Calculated properties

| crystal | case | functional | remark | association energy for (B_Si–C_N)²⁺ formed from B_Si¹⁺ + C_N¹⁺ (energy released on pairing) [eV] |
|---|---|---|---|---|
| sinoite (disilicon dinitride oxide) | carbon–boron defect pair (CN–BSi) | HSE06 hybrid DFT | B_Si–C_N(+2) has rearranged away from the named sites; the host may rearrange around B_Si–C_N(+2); B_Si–C_N can rearrange into a lower defect | 2.38 |